First-principles data

| crystal | symmetry | system | functional | result |
|---|---|---|---|---|
| IrRh4(110) | I4/m, #87 | 12.7 Å film | DFT (r2SCAN) | density of states within about 0.2 eV of the Fermi level 1.376 states/eV per atom |
| V3Ru5(100) | Pbam, #55 | 13.0 Å film | DFT (PBEsol) | density of states within about 0.2 eV of the Fermi level 0.708 states/eV per atom |
| Ti4Ru5Ge(101) | P4/mmm, #123 | 11.9 Å film | DFT (r2SCAN) | density of states within about 0.2 eV of the Fermi level 0.393 states/eV per atom |
| SrIr2Si2 | P4/nmm | - | DFT (PBEsol) | density of states within about 0.2 eV of the Fermi level 0.458 states/eV per atom; shear modulus (Hill average) 59.40 GPa; Young's modulus (Hill average) 157.7 GPa; elastic constant C11 227.5 GPa; elastic constant C12 131.7 GPa; elastic constant C13 114.7 GPa |
| W2PtPd3(110) | Pmm2, #25 | 9.0 Å film | hybrid DFT (HSE06) | density of states within about 0.2 eV of the Fermi level 0.412 states/eV per atom |
| Pd2Au3CuSn6(110) | C2/m, #12 | 12.3 Å film | vdW-DF-C09 | density of states within about 0.2 eV of the Fermi level 0.449 states/eV per atom |
| HfCu2Si2(100) | I4/mmm, #139 | 3.7 Å film | r2SCAN+SOC | density of states within about 0.2 eV of the Fermi level 0.640 states/eV per atom |
| LaRhPtAl2(100) | P4/nmm, #129 | 8.7 Å film | DFT (PBEsol) | density of states within about 0.2 eV of the Fermi level 0.733 states/eV per atom |